Task: estimate the r2SCAN on r2SCAN+rVV10 geometries result for one N2 molecule in hydrogenated a-SiC containing 42 atom % H (Si40C44H60 supercell) (remark: not checked against measurements; the glass is a bond-switching model).
Answer: binding energy at the deepest site in the host (free gas as zero, negative if bound, median across 5 cells) 0.27 eV

Q: What does r2SCAN+rVV10 give for one Ar atom in SiBCN (amorphous, 8 at% H, model formula Si28B24N54C8H10) (remark: not checked against measurements; the glass is a bond-switching model; in some cells counted from a lower form of the glass)?
A: The binding energy at the deepest site in the host (free gas as zero, negative if bound, median across 5 cells) is -0.30 eV and the dissolution energy at the most favorable site including zero-point energy (referenced to the free gas, negative for binding, median across 5 cells) is -0.29 eV.

Task: estimate the r2SCAN on r2SCAN+rVV10 geometries result for one Ar atom in SiO2 (amorphous, ordinary density, from bond switching) (remark: not checked against measurements; the glass is a bond-switching model).
Answer: binding energy at the deepest site in the host (free gas as zero, negative if bound, median across 5 cells) -0.07 eV

Q: What does rev-vdW-DF2 on r2SCAN+rVV10 geometries give for one Kr atom in FSG (SiOF) with 7 at.% F (modeled as Si36F8O68) (remark: not checked against measurements; the glass is a bond-switching model)?
A: The binding energy at the deepest site in the host (free gas as zero, negative if bound, median across 5 cells) is -0.27 eV.

Q: What does rev-vdW-DF2 on r2SCAN+rVV10 geometries give for one Ar atom in phosphorus-doped oxide (PSG) with 1 P per 8 Si (Si32P4O74 cell) (remark: not checked against measurements; the glass is a bond-switching model)?
A: The binding energy at the deepest site in the host (free gas as zero, negative if bound, median across 5 cells) is -0.21 eV.

Task: estimate the r2SCAN+rVV10 result for one N2 molecule in amorphous organosilica (SiCOH) with a quarter of its siloxane linkages replaced by Si-CH2-Si (represented by Si32C16O48H32) (remark: not checked against measurements; the glass is a bond-switching model).
Answer: binding energy at the deepest site in the host (free gas as zero, negative if bound, median across 5 cells) -0.27 eV and dissolution energy at the most favorable site including zero-point energy (referenced to the free gas, negative for binding, median across 5 cells) -0.24 eV

Task: estimate the PBE0-D3(BJ) on r2SCAN+rVV10 geometries result for one CO2 molecule in hydrogenated amorphous silicon nitride (SiN:H) with 20% H (modelled as Si44N62H26) (remark: not checked against measurements; the glass is a bond-switching model; for the intact gas, which may also react with the glass).
Answer: binding energy at the deepest site in the host (free gas as zero, negative if bound, median across 5 cells) -0.18 eV

Task: estimate the rev-vdW-DF2 on r2SCAN+rVV10 geometries result for one H2 molecule in organosilicate glass (SiCOH) with CH3/Si = 2/3 (Si27C18O45H54 model) (remark: not checked against measurements; the glass is a bond-switching model).
Answer: binding energy at the deepest site in the host (free gas as zero, negative if bound, median across 5 cells) -0.12 eV

Task: estimate the r2SCAN+rVV10 result for one HCl molecule in non-crystalline sp² BN (remark: not checked against measurements; the glass is a bond-switching model; for the intact gas, which may also react with the glass).
Answer: binding energy at the deepest site in the host (free gas as zero, negative if bound, median across 5 cells) -0.43 eV and dissolution energy at the most favorable site including zero-point energy (referenced to the free gas, negative for binding, median across 5 cells) -0.38 eV

Q: What does r2SCAN+rVV10 give for one Xe atom in a-SiO2 with OH:Si = 1:6 (Si36O75H6 cell) (remark: not checked against measurements; the glass is a bond-switching model)?
A: The binding energy at the deepest site in the host (free gas as zero, negative if bound, median across 5 cells) is -0.29 eV and the dissolution energy at the most favorable site including zero-point energy (referenced to the free gas, negative for binding, median across 5 cells) is -0.29 eV.

Q: What does r2SCAN+rVV10 give for one NH3 molecule in Si4O5N2 glass (remark: not checked against measurements; a learned potential made the glass)?
A: The binding energy at the deepest site in the host (free gas as zero, negative if bound, median across 5 cells) is -1.09 eV and the dissolution energy at the most favorable site including zero-point energy (referenced to the free gas, negative for binding, median across 5 cells) is -0.91 eV.

Q: What does r2SCAN on r2SCAN+rVV10 geometries give for one CH4 molecule in Si22C22O33H66 model of organosilicate glass (SiCOH) with a methyl-to-silicon ratio of 1 (remark: not checked against measurements; the glass is a bond-switching model)?
A: The binding energy at the deepest site in the host (free gas as zero, negative if bound, median across 5 cells) is -0.04 eV.

Q: What does r2SCAN on r2SCAN+rVV10 geometries give for one Xe atom in organosilicate glass (SiCOH) with CH3/Si = 1/3 (Si30C10O55H30 model) (remark: not checked against measurements; the glass is a bond-switching model)?
A: The binding energy at the deepest site in the host (free gas as zero, negative if bound, median across 5 cells) is 0.03 eV.

Task: estimate the r2SCAN+rVV10 result for one CO molecule in amorphous Si46N32C26H28 (SiCN:H, [H] = 21 at.%) (remark: not checked against measurements; the glass is a bond-switching model; for the intact gas, which may also react with the glass; in some cells counted from a lower form of the glass).
Answer: binding energy at the deepest site in the host (free gas as zero, negative if bound, median across 5 cells) -0.32 eV and dissolution energy at the most favorable site including zero-point energy (referenced to the free gas, negative for binding, median across 5 cells) -0.30 eV